Within ωB97X-D3(BJ), gaseous Mg(NHMe)2⁺ (doublet, cation of: bis(methylamido)magnesium) is found to have a shortest distance from the central magnesium atom to a ligand nitrogen atom of 1.849 Å, a longest Mg(center)–N(ligand) distance of 2.069 Å and a N–Mg–N valence angle of 176 °.

Within ωB97X-D3(BJ), gaseous Mg(NMe2)2⁺ (doublet, cation of: bis(dimethylamido)magnesium) is found to have a shortest distance from the central magnesium atom to a ligand nitrogen atom of 1.852 Å, a longest Mg(center)–N(ligand) distance of 2.060 Å and a N–Mg–N valence angle of 180 °.

gaseous Mg(NH2)(NEtMe)⁺ (doublet, cation of: amido(ethylmethylamido)magnesium) was studied in ωB97X-D3(BJ), where its shortest distance from the central magnesium atom to a ligand nitrogen atom equals 1.851 Å, its longest Mg(center)–N(ligand) distance equals 2.059 Å and its N–Mg–N valence angle equals 175 °.